First-principles data

GaAs (gallium monoarsenide), Si_Ga–Zn_Ga center, charge 0, atom: As with 1 Si at 2.37 Å, 2 Ga at 2.47 Å and 1 Zn at 2.48 Å, 2.4 Å from the defect
functional: DFT (r2SCAN)
ground-state Bader charge of As: -0.76 e
shift in the QTAIM atomic charge of As from its value in the defect-free crystal: -0.09 e

CuAu-I ordered InGaAs2 [P-4m2], Te_As–V_As center, In and Ga in alternate (001) planes (the real alloy is mostly random), charge 0
functional: DFT (r2SCAN)
Bader charge of one As atom 5.0 Å from the defect center: -0.70 e
average partial charge from Bader analysis of 2 arsenic atoms 5.4 Å away from the defect center: -0.68 e
average partial charge from Bader analysis of 2 arsenic atoms 5.6 Å away from the defect center: -0.68 e

CdSe [P63mc], As on Se's site at the I2 stacking fault on (0001), charge -1
functional: r²SCAN (VASP)
Bader charge on As at the site closest to the fault plane: -0.7 e
minimum As–Cd separation for the site nearest the fault plane: 2.554 Å
off-center displacement of As at the site closest to the fault plane: 0.01 Å
net atomic charge of As from Bader analysis, far from the fault: -0.7 e
distance from As to its nearest Cd neighbor in the bulk-like region far from the fault: 2.554 Å
off-center displacement of As far from the fault: 0.01 Å